gas-phase reaction NbBr5 → NbBr4 + Br by PBE0-D3(BJ) -> length of the Nb-Br bond to the dissociating ligand before dissociation 2.469 Å, summed Wiberg-Mayer bond order to the departing ligand 0.98, compliance-based force constant of the bond that breaks 170 N/m, atoms-in-molecules (AIM) charge on the leaving ligand in the reactant -0.46 e, electronic bond dissociation energy without fragment relaxation 295 kJ/mol